First-principles data

* single adatom of Cu at a step of type A (square microfacet) on Ag(111): DFT (PBEsol) (remark: the same calculation in r2SCAN+rVV10 missed its lab check on metal adatoms) E_ads at the step foot (vs. free atom, negative = bound) -3.371 eV
* a-InZnO (In:Zn = 1:3), O atom (bonded to 4 Zn; 3.90 Å from the defect) at an O vacancy (charge +2; the missing O was bonded to 1 In and 3 Zn; nearest metals Zn at 2.1 Å, Zn at 2.1 Å, In at 2.5 Å, Zn at 2.8 Å and In at 3.3 Å): r2SCAN meta-GGA (remark: such values missed their lab check; a learned potential made the glass) ¹⁷O NMR quadrupolar coupling parameter C_Q -2.26 MHz, electric-field-gradient (EFG) asymmetry η 0.81
* bare Mo(110) slab, one impact of a neutral 25 eV Xe atom, θi = 0° from the normal, aim point 0.1 Å off the topmost Mo, impact parameter b = 0.10 Å (top Mo) and 1.47 Å (Mo, 2.1 Å deep), T_slab = 0 K, depth = 0 at the topmost host atom, positive downward: r²SCAN molecular dynamics (remark: one trajectory, not a mean) depth of the projectile at t = 84.9 fs -1.38 Å, depth of the projectile at t = 128.6 fs -1.35 Å, depth of the projectile at t = 211.8 fs -1.61 Å, depth of the projectile at t = 294.2 fs -2.27 Å, depth of the projectile at t = 358.3 fs -3.46 Å, depth of the projectile at t = 407.1 fs -4.64 Å
* Si0.5Ge0.5(100)-p(2×2) buckled dimers + 8.2 Br/nm² (adsorbed on the bare surface), removal of one surface atom as SiBr2(g), 1.23 nm² supercell: rev-vdW-DF2//r²SCAN+rVV10 (remark: not checked against measurements; a rebuilt layer, which a real surface needn't reach; an upper bound; one random arrangement of the alloy) E_removal (easiest site found, any ligands from the surface) 2.58 eV